DFT results

* fluorinated α-Al2O3(0001), with 15.3 F per nm², ligand transfer F* + Si(CH3)3(OCH3) → OCH3* + SiF(CH3)3, which hands OCH3 to a top Al atom (originally bonded to 3 O and 3 F), 1.37 nm² cell: HSE06-D3(BJ)//r2SCAN+rVV10 (remark: r2SCAN+rVV10 missed its lab check on barriers; a surface atom is also pulled from its site; the product has a lower form) highest overall barrier between any state and a later state, with the desorption step counted 2.96 eV